Calculated properties

With r2SCAN+U, we obtain for CsO₅PV [P2₁2₁2₁] a mean atoms-in-molecules (AIM) basin volume for Cs of 36.3 Å³, a mean atoms-in-molecules (AIM) basin volume for V of 8.2 Å³, a mean atoms-in-molecules (AIM) basin volume for P of 2.9 Å³ and a mean atoms-in-molecules (AIM) basin volume for O of 17.6 Å³.

With r2SCAN shifted to the HSE06 gap + SOC, we obtain for HfNa₂Te₃ [C2/m] a long-wavelength refractive index of 2.89, a high-frequency dielectric constant of 8.37, a refractive index at 589 nm of 3.66, a Δn (long-wavelength limit) of 0.275, an optical anisotropy Δn (589 nm) of 0.938 and a photon energy at which the direct absorption coefficient reaches 1 μm⁻¹ of 1.67 eV.